Calculated properties

Within G₀W₀@r²SCAN + r²SCAN relaxation energies, Si$_{i}$ in C-type scandium oxide (remark: a lower state may be missing; a charge may not be stable; the host's gap may be too narrow; not converged with the cell's size; not checked against measurements) is found to have a (0/1+) thermodynamic transition level above the valence band edge of 4.79 eV.
A nearest-neighbor V$_{Ga}$–S$_{As}$ pair in zincblende gallium arsenide in F$\bar{4}$3m, no. 216 (ground-state structure at each charge state q) was studied in DD-r²SCAN, where its (2−/1−) thermodynamic transition level above the valence band edge equals 0.51 eV, its linear pressure coefficient of ε(-1/-2) − E$_{VBM}$ equals -6 meV/GPa and its pressure coefficient of E$_C$ − ε(-1/-2) equals 120 meV/GPa.
Within rev-vdW-DF2, Fe_N defect in a freestanding h-BN monolayer (remark: such values missed their lab check) is found to have a (0/1+) thermodynamic transition level above the valence band edge of 0.60 eV, a position of the +1/0 defect transition level relative to E$_{vac}$ of -5.37 eV, a (1−/0) thermodynamic transition level above the valence band edge of 3.86 eV and a position of the 0/-1 defect transition level relative to E$_{vac}$ of -2.11 eV.
Within r²SCAN with HSE06 band edges, Ag$_{Li}$ in ferroelectric lithium tantalate (remark: less sure for a partly filled d or f shell; a charge may not be stable; the host's gap is unsure) is found to have a (0/1+) thermodynamic transition level above the valence band edge of 1.86 eV and a (0/1+) thermodynamic transition level below the conduction band edge of 3.58 eV.
Within HSE06, Ir$_{Ga}$ in monoclinic gallium oxide (ground-state structure at each charge state q) (remark: not checked against measurements) is found to have a (0/1+) thermodynamic transition level above the valence band edge of 2.31 eV, a linear pressure coefficient of ε(+1/0) − E$_{VBM}$ of 6 meV/GPa and a pressure coefficient of E$_C$ − ε(+1/0) of 40 meV/GPa. In the lab, Ga2O3 (C2/m) shows a defect level below the conduction band of 2.25 eV (single crystal, for Ir, deep donor, Ir3+/Ir4+, Ga(II) site, optical threshold, photoinduced IR absorption).
Ir on Te's site in α-TeO2 in P41212 was studied in r²SCAN with HSE06 band edges (remark: spin-orbit coupling matters here, and is left out; less sure for a partly filled d or f shell; an unsure finite-size correction; the carriers may be the host's own; a charge may not be stable; the host's gap may be too narrow), where its (5−/3−) thermodynamic transition level above the valence band edge equals 3.56 eV and its (5−/3−) thermodynamic transition level below the conduction band edge equals 0.60 eV.
Mo-substitutional As in freestanding ML 2H-MoS$_2$ was studied in rev-vdW-DF2 (remark: such values missed their lab check), where its (2−/1−) thermodynamic transition level above the valence band edge equals 2.34 eV, its (2−/1−) thermodynamic transition level below the conduction band edge equals -0.61 eV and its position of the -1/-2 defect transition level relative to E$_{vac}$ equals -3.82 eV.
Within HSE06, Cd on Ga's site next to Zn on Ga's site in wurtzite GaN in P63mc (net spin 2 μB at charge 0 and 1 μB at charge -1) is found to have a (1−/0) thermodynamic transition level above the valence band edge of 0.36 eV and a (1−/0) thermodynamic transition level below the conduction band edge of 2.85 eV.
A nearest-neighbor Li$_{i}$–Sr$_{Hf}$ pair in monoclinic hafnium oxide in P2$_1$/c, no. 14 (total magnetization (μB): 1 for q = +2, 0 for q = +1) was studied in HISS (remark: the host itself traps this carrier about as well; this method missed its lab check), where its (1+/2+) thermodynamic transition level above the valence band edge equals 0.85 eV and its (1+/2+) thermodynamic transition level below the conduction band edge equals 5.72 eV.
Sb$_{Al}$ in magnesium aluminate spinel was studied in r²SCAN with HSE06 band edges (remark: the host's gap may be too narrow), where its (2−/0) thermodynamic transition level above the valence band edge equals 6.23 eV and its (2−/0) thermodynamic transition level below the conduction band edge equals 0.95 eV.
Within G₀W₀@r²SCAN + r²SCAN relaxation energies, Se$_{O}$ in zircon-type hafnium silicate (remark: the host's gap may be too narrow; not converged with the cell's size; not checked against measurements) is found to have a (0/1+) thermodynamic transition level above the valence band edge of 2.53 eV.
Within DD-RSH-CAM, Ca$_{Ge}$ in rutile germanium dioxide in P4$_2$/mnm, no. 136 (remark: the host's gap may be too wide) is found to have a (1−/0) thermodynamic transition level above the valence band edge of 1.70 eV, a (1−/0) thermodynamic transition level below the conduction band edge of 3.49 eV, a (2−/1−) thermodynamic transition level above the valence band edge of 2.07 eV and a (2−/1−) thermodynamic transition level below the conduction band edge of 3.13 eV.